PBE+D3(BJ) gives ordered In0.75Ga0.25Te0.25Se0.75 (space group P3m1) a unit cell dimension a of 4.037 Å, a lattice parameter c of 16.77 Å, a D_calc of 5.463 g cm⁻³, an average distance from each atom to its closest neighbor of 2.650 Å, a minimum first-shell distance around Te of 2.799 Å and a longest Te bond length in the first coordination shell of 2.799 Å. GGA-PBE gives Ge3SiO8 (space group P2/m) (+0.8% uniaxial strain along [001]) a unit cell dimension a of 4.403 Å, a unit cell dimension b of 2.850 Å, a lattice parameter c of 8.931 Å, a D_calc of 5.541 g cm⁻³, an average distance from each atom to its closest neighbor of 1.855 Å and a minimum first-shell distance around Ge of 1.874 Å.